Crystal, System, Functional, Remark, Segregation energy ΔE_seg from a bulk Mo substitutional site (negative if bound) [eV]
Al at the bcc Mo Σ5 (210)[001] symmetric tilt GB, "solute swapped for a Mo atom 2.4 Å from the plane of the boundary, one per 0.89 nm² of boundary area", r2SCAN, this method missed its lab check, -0.15